Computed values

Tl2MgBrCl3 (space group Immm)
functional: r2SCAN+rVV10
electron mass (along a): 0.34 m_e
electron mass (along b): 0.53 m_e
electron mass (along c): 45 m_e

IrPTe (space group P2_1/c)
functional: r2SCAN
electron mass (along b): 0.56 m_e
electron mass (at 5° from a): 0.68 m_e
electron mass (at 5° from the normal to the ab plane): 0.98 m_e

MnTa2O6 (space group Pbcn)
functional: r2SCAN+U
electron mass (along c): 1.9 m_e
electron mass (along b): 2.7 m_e
electron mass (along a): 17 m_e

Ba2RhNbO6 (space group P6_3/mmc)
functional: r2SCAN
electron mass (in the ab plane): 2.2 m_e
electron mass (along c): 12 m_e

Pt3TeS8 (space group R-3m)
functional: r2SCAN+rVV10
electron mass (in the ab plane): 0.43 m_e
electron mass (along c): 0.58 m_e

KHfH2Cl8 (space group P-1)
functional: r2SCAN+rVV10
electron mass (at 3° from a): 6.2 m_e

Cm4O3Br4 (space group Pmm2)
functional: r2SCAN+rVV10
electron mass (along b): 1.5 m_e
electron mass (along a): 1.7 m_e
electron mass (along c): 14 m_e

AgBiCl4 (space group C2/c)
functional: r2SCAN+rVV10
electron mass (at 11° from the normal to the bc plane): 1.3 m_e
electron mass (along b): 1.5 m_e
electron mass (at 11° from c): 6.1 m_e

Sr2YbPaO6 (space group R-3m)
functional: r2SCAN
electron mass (in the ab plane): 28 m_e
electron mass (along c): 20 m_e

LiSc2RuO6 (space group P21/c)
functional: r2SCAN
electron mass (along b): 2.3 m_e
electron mass (at 2° from a): 5.8 m_e
electron mass (at 2° from the normal to the ab plane): 38 m_e

Eu3AuO6 (space group P-1)
functional: r2SCAN
electron mass (at 6° from [1−10]): 12 m_e

Cu2Mn3Ti(PO4)6 (space group P1)
functional: r2SCAN+U
electron mass (along b): 1.8 m_e
electron mass (at 12° from [10−1]): 22 m_e

Fe3O2F4 (space group Cmmm)
functional: r2SCAN+U
electron mass (along c): 13 m_e
electron mass (along a): 14 m_e

MgCd2S3 (space group Cmc2_1)
functional: r2SCAN
electron mass (along c): 0.22 m_e
electron mass (along b): 0.23 m_e
electron mass (along a): 0.24 m_e

Cs2AgF3 (space group C2/c)
functional: r2SCAN
electron mass (at 11° from the normal to the bc plane): 0.55 m_e
electron mass (along b): 0.74 m_e
electron mass (at 11° from c): 0.76 m_e

K4BaH6 (space group Cmcm)
functional: r2SCAN
electron mass (along b): 0.44 m_e
electron mass (along a): 0.68 m_e
electron mass (along c): 1.6 m_e

TlPbI2Br (space group Cmcm)
functional: r2SCAN+rVV10
electron mass (along a): 0.25 m_e
electron mass (along b): 0.47 m_e
electron mass (along c): 0.79 m_e

EuZnB5O10 (space group P2_1/c)
functional: r2SCAN
electron mass (along b): 13 m_e
electron mass (along c): 36 m_e

Si2O3Cl2 (space group R-3)
functional: r2SCAN+rVV10
electron mass (in the ab plane): 0.62 m_e
electron mass (along c): 0.61 m_e

CsTl2TmCl6 (space group R3)
functional: r2SCAN+rVV10
electron mass (in the ab plane): 1.4 m_e
electron mass (along c): 0.70 m_e

MgMn2(PO4)2 (space group P1)
functional: r2SCAN+U
electron mass (at 17° from the normal to the bc plane): 0.50 m_e
electron mass (at 16° from b): 0.51 m_e
electron mass (at 13° from the normal to the ab plane): 0.57 m_e

KEr(SeO4)2 (space group P-3)
functional: r2SCAN
electron mass (in the ab plane): 0.58 m_e
electron mass (along c): 0.67 m_e

CaIn2F6 (space group C2/c)
functional: r2SCAN
electron mass (at 3° from c): 0.72 m_e
electron mass (along b): 3.7 m_e
electron mass (at 3° from the normal to the bc plane): 5.6 m_e

YScIrO6 (space group P-31c)
functional: r2SCAN
electron mass (in the ab plane): 1.3 m_e
electron mass (along c): 1.6 m_e

Na2Ni3(PO4)2(OH)2 (space group C2/m)
functional: r2SCAN+U
electron mass (along b): 27 m_e

Rb5NbS4F2 (space group Amm2)
functional: r2SCAN+rVV10
electron mass (along c): 1.7 m_e
electron mass (along b): 3.0 m_e
electron mass (along a): 4.3 m_e

Tc2O2F3 (space group C2/c)
functional: r2SCAN
electron mass (at 26° from c): 3.0 m_e
electron mass (along b): 5.7 m_e
electron mass (at 18° from [101]): 6.6 m_e

RbNaInBr3 (space group P2_1/m)
functional: r2SCAN+rVV10
electron mass (along b): 0.62 m_e
electron mass (at 4° from the normal to the bc plane): 1.1 m_e
electron mass (at 4° from c): 2.5 m_e

AgSCl5 (space group Imma)
functional: r2SCAN+rVV10
electron mass (along b): 0.18 m_e
electron mass (along a): 2.6 m_e
electron mass (along c): 49 m_e

MgZn2Br6 (space group C2/c)
functional: r2SCAN+rVV10
electron mass (at 2° from the normal to the bc plane): 0.29 m_e
electron mass (across that direction): 0.35 m_e

SiTe2 (space group P2_1/c)
functional: r2SCAN+rVV10
electron mass (at 2° from [101]): 0.74 m_e
electron mass (at 3° from [10−1]): 1.5 m_e
electron mass (along b): 6.1 m_e

YCuSnS3 (space group Ama2)
functional: r2SCAN
electron mass (along c): 0.45 m_e
electron mass (along b): 1.3 m_e
electron mass (along a): 2.3 m_e